First-principles data

Within DFT (r2SCAN), S on C's site next to interstitial C in 4H-SiC (P63mc) (on the hexagonal site of C, net spin 1 μB at charge +1 and 0 μB at charge 0, in a metastable form at charge 0) (remark: such values missed their lab check) is found to have a PL band width W(0 K) for electron capture by the +1 state of 0.30 eV and an emission linewidth at 0 K for hole capture by the 0 charge state of 0.36 eV.

A vacancy of O next to a vacancy of O in monoclinic HfO2 (P21/c) (on the O site with 4 Hf neighbours at a mean 2.20 Å and the O site with 4 Hf neighbours at a mean 2.20 Å, net spin 0 μB at charge 0 and 1 μB at charge -1, in a metastable form at charge 0) was studied in hybrid DFT (HSE06) (remark: the host also self-traps holes; such values missed their lab check), where its emission linewidth at 0 K for hole capture by the -1 charge state equals 0.44 eV.

Within hybrid DFT (HSE06), As on O's site in monoclinic ZrO2 (P21/c) (on the O site with 3 Zr neighbours at a mean 2.09 Å, net spin 0 μB at charge +5 and 1 μB at charge +4, in a metastable form at charge +4) (remark: it has rearranged away from the named sites; one charge is never the lowest (negative U); such values missed their lab check) is found to have a PL band width W(0 K) for electron capture by the +5 state of 0.47 eV.

Within DD-r2SCAN, Ta in an interstitial position in α-aluminum(III) oxide (N↑ − N↓ equivalent to 2 μB at q = -1 and 1 μB at q = -2, higher-lying local minimum at q = -2) (remark: one charge is never the lowest (negative U); the spin is unsure; such values missed their lab check) is found to have an emission linewidth at 0 K for hole capture by the -2 charge state of 0.67 eV.